Calculated properties

HSE06 run on AlTa3C2 MAX phase, P-for-C substitution, substitution level 1/16 finished: density of electronic states g(E) within roughly 0.4 eV on either side of the Fermi level = 0.178 states/eV per atom
PET-OMat-S (machine-learned potential) run on Cu3AgNi (space group No. 160) (remark: without LO-TO splitting) finished: top zone-centre optical mode = 257 cm^-1
r2SCAN run on NaBa2O6I (space group Fm-3m), (110) surface, 11.7 Å film finished: calculated smallest direct gap = 2.961 eV
PET-MAD-S 1.6 (machine-learned potential) run on Sn2In6Ag2AuCu5 (space group No. 42) finished: bulk modulus K = 71 GPa
HSE06 run on (10-10) Sn2RhLa6 surface (space group No. 189), d_slab = 14.7 Å finished: density of electronic states g(E) within roughly 0.2 eV on either side of the Fermi level = 0.827 states/eV per atom
PET-MAD-S 1.6 (machine-learned potential) run on L12 Pt3Ti, Ge-for-Pt substitution, substitution level 1/24 finished: substitution energy E_sub = 1.35 eV
PET-OMat-S (machine-learned potential) run on AlZn2CaSi (space group No. 44) finished: wavenumber of the lowest-lying optical phonon at the Brillouin zone centre (negative if imaginary) = 103.7 cm^-1
HSE06 run on Nb2Li6PO6 (space group No. 1), two widely spaced dopants (remark: doubtful) finished: calculated widest gap in the density of states around E_F = 1.151 eV
PBEsol run on ThCsS2F (space group No. 11) finished: bulk modulus K = 26 GPa
MACE-MPA-0 (machine-learned potential) run on (11-20) Ga4NP2Sb surface (space group No. 156), d_slab = 5.7 Å finished: γ_surf = 0.33 J m⁻²
HSE06+D3(BJ) run on Hf2ZrSnSe8 (space group P2/m), neutral Sn-on-Hf antisite (site 2 of 2), 24-atom cell, from the pure elements (remark: doubtful: it includes the strain energy of another functional's geometry) finished: energy of formation = 3.71 eV
PET-OMat-S (machine-learned potential) run on Sr3Ru4Sn4 (space group I-43m) finished: G_H = 28.81 GPa, Young's modulus (Voigt–Reuss–Hill average) = 76.86 GPa, elastic tensor component C11 = 111.0 GPa, elastic tensor component C12 = 60.22 GPa, elastic tensor component C44 = 31.35 GPa, ν (Hill average) = 0.334
vdW-DF-cx run on lanthanum yttriate (space group No. 74), Ca-for-La substitution, substitution level 1/6 finished: M_tot per cell = 0.910 μ_B, largest local spin magnetic moment μ_spin = 0.473 μ_B
PBEsol run on Sn3Zn6Sr2 (space group No. 157), neutral Zn vacancy defect (8-fold site), 33-atom cell, μ_i = μ_i(pure element) finished: energy of formation = 0.66 eV
PBEsol run on MgCdZnSe3 (space group P3m1), neutral Cd-on-Zn antisite (site 2 of 2), 48-atom cell, from the pure elements finished: energy of formation = 0.10 eV
HSE06 run on ZrHf3C3N (space group No. 8), S-for-N substitution (next to 3 Hf and 3 Zr), substitution level 1/6 finished: substitution energy E_sub = 1.49 eV
HISS run on K3VO4 (space group I-42m), (100) surface, 8.3 Å film finished: E_vac − E_VBM = 6.52 eV
PBEsol run on (100) Cu5Ag surface (space group No. 65), d_slab = 10.9 Å finished: calculated band gap E_g = 0.00 eV
PBEsol run on ScY3La2Te6 (space group No. 2), neutral La vacancy defect, 36-atom cell, μ_i = μ_i(pure element) finished: energy of formation = 1.23 eV
r²SCAN+rVV10 run on Mg2Sn2GeO8 (space group C2/m), (100) surface, 10.0 Å film finished: E_vac − E_VBM = 6.63 eV
r2SCAN run on AlBeNa4Si4O12Cl (space group No. 82), neutral native Si interstitial, 46-atom cell, μ_i = μ_i(pure element) finished: energy of formation = 4.21 eV
r2SCAN run on Sn2Ge9Si5 (space group Cm), Ga substituting for Ge (site 2 of 9), 1 in 27 finished: density of electronic states g(E) within roughly 0.4 eV on either side of the Fermi level = 0.064 states/eV per atom
PET-OMat-S (machine-learned potential) run on RuCo2Ir12 (space group No. 87) finished: volume = 14.0 Å³ per atom
PBEsol run on CoMo6Ti (space group No. 12), neutral Ti antisite on the Mo site (next to 3 Co, 10 Mo and 1 Ti), 24-atom cell, μ_i = μ_i(pure element) finished: energy of formation = -0.82 eV
r2SCAN run on Al4AgAu3La2 (space group No. 21), In-for-Al substitution (site 2 of 3), substitution level 1/12 finished: substitution energy E_sub = 0.41 eV
HSE12 run on (11-20) Zn5SSe3Te surface (space group No. 160), d_slab = 8.0 Å finished: E_vac − E_VBM = 6.29 eV
SevenNet-0 (machine-learned potential) run on (100) Pd3W surface (space group No. 59), d_slab = 9.0 Å finished: γ_surf = 1.98 J m⁻²
HSE12s run on Sc5N4 (space group No. 166) finished: density of electronic states g(E) within roughly 0.4 eV on either side of the Fermi level = 0.325 states/eV per atom
PBEsol run on Sr4HfTi3O11 (space group Pm) finished: total magnetic moment per atom = 0.08 Bohr magnetons per atom
MVS run on H3OBr (space group No. 160), N-for-O substitution, substitution level 1/9 finished: M_tot per cell = 1.004 μ_B
MGGAC run on (100) In2PAs surface (space group No. 31), d_slab = 10.6 Å finished: calculated band gap E_g = 1.52 eV
HSE06 run on (11-20) ZrHfC surface (space group No. 156), d_slab = 4.9 Å finished: electron work function = 3.10 eV